DFT-PBE run on Ti₂CN (P3̄m1, trigonal) finished: DOS within ~0.2 eV of EF = 0.427 states/eV per atom, ⟨vF⟩ = 3.711 10⁵ m/s
SevenNet-l3i5 (machine-learned potential) run on (112̄0) β-nickel(II) sulfide surface, 9.4 Å thick finished: E_surf = 0.33 J/m2
r2SCAN+D3(BJ) run on BiSbTe₃ (R3m, rhombohedral) (remark: doubtful: it includes the strain energy of another functional's geometry) finished: ΔHf = -0.19 eV/atom
DFT-PBEsol run on ScZnInO₄ (R3m, rhombohedral), Sn atom occupying an In lattice site (Sn_{In}), 1/4 substitution finished: lattice constant a = 3.409 angstrom, lattice parameter c = 26.55 angstrom, mean distance between the dopant and its 6 nearest neighbours = 2.162 angstrom, ΔV_atom/V_atom = 0.944 %